First-principles data

Task: estimate the r2SCAN meta-GGA result for Ir6BeZnGa4 (P4mm).
Answer: mass per unit volume 15.70 g/cm³, E_compound − E_competing phases 6 meV atom⁻¹ and cohesive energy E_c 5.42 eV/atom

Task: estimate the r2SCAN meta-GGA result for Mg5Ge2Te2 (Cmce).
Answer: mass per unit volume 4.34 g/cm³, E_compound − E_competing phases 169 meV atom⁻¹, cohesive energy E_c 2.79 eV/atom and density of states at the Fermi level 0.09 per eV per atom

Q: What does r2SCAN+rVV10 give for Li2Ge2O5 (lithium digermanate) (Ccc2)?
A: The mass per unit volume is 3.57 g/cm³, the E_compound − E_competing phases is 60 meV atom⁻¹ and the cohesive energy E_c is 4.88 eV/atom.

Task: estimate the r2SCAN meta-GGA result for Bi16AuZr15O56 (P1).
Answer: mass per unit volume 7.40 g/cm³, E_compound − E_competing phases 42 meV atom⁻¹ and cohesive energy E_c 5.70 eV/atom

Task: estimate the r2SCAN+rVV10 result for SrZnO2 (strontium zinc oxide) (Pnma).
Answer: mass per unit volume 5.66 g/cm³, E_compound − E_competing phases -14 meV atom⁻¹ and cohesive energy E_c 4.71 eV/atom

Q: What does r2SCAN+rVV10 give for KV2Mo2O8(AsO4) (P212121)?
A: The mass per unit volume is 3.72 g/cm³, the E_compound − E_competing phases is 79 meV atom⁻¹ and the cohesive energy E_c is 5.50 eV/atom.

Q: What does r2SCAN meta-GGA give for PtCdZn2 (I4/mmm)?
A: The mass per unit volume is 11.73 g/cm³, the E_compound − E_competing phases is 97 meV atom⁻¹, the cohesive energy E_c is 2.73 eV/atom and the density of states at the Fermi level is 0.31 per eV per atom.

Task: estimate the r2SCAN meta-GGA result for MnP-type FeAs (Pnma).
Answer: mass per unit volume 7.75 g/cm³, E_compound − E_competing phases 0 meV atom⁻¹, cohesive energy E_c 3.87 eV/atom and density of states at the Fermi level 0.07 per eV per atom
As measured, FeAs (Pnma) has a density of 7.85 g/cm³ (orthorhombic).

Q: What does r2SCAN meta-GGA give for Li2La8Si6O24(O2) (P3)?
A: The mass per unit volume is 4.95 g/cm³, the E_compound − E_competing phases is 35 meV atom⁻¹ and the cohesive energy E_c is 6.58 eV/atom.

Task: estimate the r2SCAN meta-GGA result for KCa6Bi2SeCl5 (I4mm).
Answer: mass per unit volume 3.49 g/cm³ and cohesive energy E_c 3.77 eV/atom

Q: What does r2SCAN meta-GGA give for TaPt (P4/mmm)?
A: The mass per unit volume is 19.36 g/cm³, the cohesive energy E_c is 7.51 eV/atom and the density of states at the Fermi level is 0.502 per eV per atom.

Q: What does r2SCAN meta-GGA give for SrBe2As2 (P-3m1)?
A: The mass per unit volume is 4.44 g/cm³, the E_compound − E_competing phases is 15 meV atom⁻¹ and the cohesive energy E_c is 3.75 eV/atom.

Q: What does r2SCAN meta-GGA give for MnP-type PdGe (Pnma)?
A: The mass per unit volume is 9.21 g/cm³, the E_compound − E_competing phases is -27 meV atom⁻¹, the cohesive energy E_c is 4.41 eV/atom and the density of states at the Fermi level is 0.26 per eV per atom.

Task: estimate the r2SCAN+rVV10 result for BaSrC3 (P21/m).
Answer: mass per unit volume 4.65 g/cm³, E_compound − E_competing phases 32 meV atom⁻¹ and cohesive energy E_c 5.60 eV/atom

Task: estimate the r2SCAN meta-GGA result for Al2SiB2 (P6_3mc).
Answer: mass per unit volume 2.73 g/cm³ and cohesive energy E_c 4.87 eV/atom

Q: What does r2SCAN meta-GGA give for PdRuO4 (P2/m)?
A: The mass per unit volume is 7.11 g/cm³, the E_compound − E_competing phases is -12 meV atom⁻¹, the cohesive energy E_c is 4.47 eV/atom and the density of states at the Fermi level is 0.12 per eV per atom.

Task: estimate the r2SCAN meta-GGA result for LaTaC2 (Pnma).
Answer: mass per unit volume 9.11 g/cm³, E_compound − E_competing phases 48 meV atom⁻¹, cohesive energy E_c 7.22 eV/atom and density of states at the Fermi level 0.16 per eV per atom

Task: estimate the r2SCAN meta-GGA result for La2AsN (P2_1/m).
Answer: mass per unit volume 6.11 g/cm³, E_compound − E_competing phases 60 meV atom⁻¹ and cohesive energy E_c 5.50 eV/atom

Task: estimate the r2SCAN meta-GGA result for SmPdSn (P-62m).
Answer: mass per unit volume 9.26 g/cm³ and density of states at the Fermi level 0.32 per eV per atom

Q: What does r2SCAN+rVV10 give for CsK7Si8 (P4122)?
A: The mass per unit volume is 2.17 g/cm³, the E_compound − E_competing phases is 18 meV atom⁻¹ and the cohesive energy E_c is 3.00 eV/atom.

Task: estimate the DFT (PBEsol) result for CoPt2 (P63mc).
Answer: mass per unit volume 18.00 g/cm³ and density of states at the Fermi level 0.98 per eV per atom

Q: What does DFT (PBEsol) give for RbAlTh2Ti2O10 (P21/c)?
A: The mass per unit volume is 6.53 g/cm³ and the E_compound − E_competing phases is 67 meV atom⁻¹.

Q: What does r2SCAN+rVV10 give for Cs3Sc8S12 (P2/m)?
A: The mass per unit volume is 3.52 g/cm³, the E_compound − E_competing phases is 29 meV atom⁻¹, the cohesive energy E_c is 5.27 eV/atom and the density of states at the Fermi level is 0.28 per eV per atom.

Q: What does r2SCAN+rVV10 give for RbKPbSnBr2Cl4 (P-1)?
A: The mass per unit volume is 3.82 g/cm³ and the cohesive energy E_c is 3.25 eV/atom.

Q: What does r2SCAN meta-GGA give for SiAs2O5 (Cmc2_1)?
A: The mass per unit volume is 3.35 g/cm³, the E_compound − E_competing phases is 45 meV atom⁻¹ and the cohesive energy E_c is 4.96 eV/atom.

Q: What does r2SCAN+rVV10 give for FrScO2 (P4/nmm)?
A: The mass per unit volume is 6.22 g/cm³ and the E_compound − E_competing phases is 12 meV atom⁻¹.

Q: What does r2SCAN meta-GGA give for Ag2SO2 (P213)?
A: The mass per unit volume is 6.05 g/cm³ and the E_compound − E_competing phases is 16 meV atom⁻¹.

Q: What does r2SCANh give for Ag24As7PS32 (Cm)?
A: The mass per unit volume is 4.80 g/cm³ and the E_compound − E_competing phases is -1 meV atom⁻¹.

Q: What does r2SCAN meta-GGA give for Ca2Ge (dicalcium germanide) (P-62m)?
A: The mass per unit volume is 3.02 g/cm³, the E_compound − E_competing phases is 43 meV atom⁻¹ and the cohesive energy E_c is 3.36 eV/atom.

Q: What does r2SCAN meta-GGA give for MnAu6Al2 (P-62m)?
A: The mass per unit volume is 14.36 g/cm³, the E_compound − E_competing phases is 87 meV atom⁻¹, the cohesive energy E_c is 3.67 eV/atom and the density of states at the Fermi level is 0.21 per eV per atom.

Q: What does r2SCAN meta-GGA give for SrCoGe2 (Cmcm)?
A: The mass per unit volume is 6.15 g/cm³, the E_compound − E_competing phases is 61 meV atom⁻¹, the cohesive energy E_c is 3.95 eV/atom and the density of states at the Fermi level is 0.51 per eV per atom.

Q: What does r2SCAN meta-GGA give for CsAlO2 (C2/c)?
A: The mass per unit volume is 3.89 g/cm³, the E_compound − E_competing phases is 144 meV atom⁻¹ and the cohesive energy E_c is 5.12 eV/atom.